First-principles data

Ti2Ir9Ni (P4/mmm), neutral Ni vacancy, 48-atom cell, from the pure elements | PBEsol | defect formation enthalpy ΔH$_{f}$: 1.9 eV
barium palladium antimonide (BaPd$_{6}$Sb$_{4}$) (P$\bar{6}$m2), neutral Sb-on-Pd antisite defect (Sb$_\text{Pd}$) (11-fold site), 33-atom simulation cell, with respect to the elemental phases | PET-OMAD-S (machine-learned potential) | defect formation enthalpy ΔH$_{f}$: 1.7 eV
Zr$_{5}$C$_{4}$N (C2/m), neutral Zr vacancy defect (Vac$_\text{Zr}$) (site 3 of 3), 30-atom simulation cell, with respect to the elemental phases | HSE06 (remark: doubtful: it includes the strain energy of another functional's geometry) | defect formation enthalpy ΔH$_{f}$: 9.9 eV
ScAuOSe (P2$_{1}$), neutral Au vacancy defect (Vac$_\text{Au}$) (2-fold site), 32-atom simulation cell, with respect to the elemental phases | MACE-MPA-0 (machine-learned potential) (remark: doubtful) | defect formation enthalpy ΔH$_{f}$: 0.2 eV
Hf2Cr3Mn (R-3m), neutral Cr vacancy, 24-atom cell, from the pure elements | r2SCAN | defect formation enthalpy ΔH$_{f}$: 3.3 eV
KH$_{3}$Cu$_{2}$P$_{2}$O$_{8}$F$_{2}$ (C2/m), neutral O vacancy defect (Vac$_\text{O}$) (site 3 of 3), 36-atom simulation cell, with respect to the elemental phases | PBEsol | defect formation enthalpy ΔH$_{f}$: 3.6 eV
Sb$_{2}$SnSe$_{5}$ (P1), neutral Se vacancy defect (Vac$_\text{Se}$) (site 1 of 5), 32-atom simulation cell, with respect to the elemental phases | mBEEF (remark: doubtful: it includes the strain energy of another functional's geometry) | defect formation enthalpy ΔH$_{f}$: 1.0 eV
In2AsSb (Pmc21), neutral In-on-Sb antisite, 32-atom cell, from the pure elements | SevenNet-l3i5+D3(BJ) (machine-learned potential) | defect formation enthalpy ΔH$_{f}$: 1.0 eV
calcium zinc germanide (CaZnGe) (P31m), neutral Zn vacancy defect (Vac$_\text{Zn}$), 27-atom simulation cell, with respect to the elemental phases | PBEsol | defect formation enthalpy ΔH$_{f}$: 1.2 eV
ordered MoAs$_{0.75}$P$_{0.25}$ (Pm), neutral P vacancy defect (Vac$_\text{P}$), 32-atom simulation cell, with respect to the elemental phases | PBEsol | defect formation enthalpy ΔH$_{f}$: 3.8 eV
tantalum molybdenum chromium carbide (Ta$_{2}$Mo$_{3}$CrC$_{6}$) (P3m1), neutral C interstitial (C$_\text{i}$), 48-atom simulation cell, with respect to the elemental phases | PBEsol | defect formation enthalpy ΔH$_{f}$: -0.1 eV
Sc$_{2}$FeSiSn (C2/m), neutral Sn-on-Fe antisite defect (Sn$_\text{Fe}$), 30-atom simulation cell, with respect to the elemental phases | r2SCAN (remark: doubtful: it includes the strain energy of another functional's geometry) | defect formation enthalpy ΔH$_{f}$: 1.9 eV
TaWSe$_{3}$Te (P$\bar{6}$m2), neutral Ta vacancy defect (Vac$_\text{Ta}$), 36-atom simulation cell, with respect to the elemental phases | rev-vdW-DF2 | defect formation enthalpy ΔH$_{f}$: 2.6 eV
ordered Na$_{0.5}$Li$_{0.5}$BeP (P$\bar{3}$m1), neutral Li vacancy defect (Vac$_\text{Li}$), 54-atom simulation cell, with respect to the elemental phases | mBEEF (remark: doubtful: it includes the strain energy of another functional's geometry) | defect formation enthalpy ΔH$_{f}$: 2.6 eV
intermetallic Ta$_{6}$NbMo (Cmmm), neutral Nb-on-Mo antisite defect (Nb$_\text{Mo}$), 32-atom simulation cell, with respect to the elemental phases | PET-OMAD-S (machine-learned potential) | defect formation enthalpy ΔH$_{f}$: 0.2 eV
YMn2Si (R3m, #160), neutral missing manganese atom (v_Mn) (site 1 of 2), 32-atom cell, chemical potentials of the pure elements | PBEsol | defect formation enthalpy ΔH$_{f}$: 1.5 eV